At the MACE-MPA-0 (machine-learned potential) level, tetragonal La₂ScInO₆ in P4/mmm (remark: without LO-TO splitting) shows a top zone-centre optical mode of 756 1/cm. According to PBEsol, a 2D sheet of TaWS₄ (+1.5% in-plane biaxial strain) (remark: without LO-TO splitting) has a top zone-centre optical mode of 395 1/cm.